Simulation summary

Within r2SCAN, Al3GaPSb3 [Amm2] is found to have a ρ_calc of 4.203 g/cm3, a mean nearest-neighbour distance of 2.531 Å, an a of 4.244 Å, a b of 8.487 Å, a c-axis lattice parameter of 12.00 Å and an average nearest-neighbor distance around Al (CN = 4) of 2.601 Å.

Within RS-DDH+SOC, La4C4SO3 [Cm, No. 8] is found to have a theoretical electronic band gap of 4.1 eV.